Computed values

compound, theory, distance to the nearest Al atom (at the easiest hop's saddle) [Å], height above the clean surface's outermost atom (at the easiest hop's saddle) [Å], Bader charge (at the easiest hop's saddle) [e], magnitude of its Hirshfeld spin moment (at the easiest hop's saddle) [μB]
isolated F adatom on Al(110), r2SCAN+rVV10, 1.75, 1.45, -0.97, 0.00